When the (001) surface of C54 TiGe2 (Fddd) (10.9 Å film) is calculated with LDA (remark: doubtful: it includes the strain energy of another functional's geometry), the surface energy per unit area is 1.91 J/m².

When neutral In on the Cu site (site 2 of 2) in hexagonal Cu4 In1 Mn1 (P6₃mc, hexagonal) (supercell of 36 atoms) is calculated with PBEsol, the electronic DOS in a window of about ±0.4 eV centered on the Fermi energy is 0.419 states/eV per atom, the spin polarisation in the vicinity of the Fermi level is -27.38 %, the net spin magnetisation per cell is 25.32 μ_B and the maximum local spin moment is 3.938 μ_B.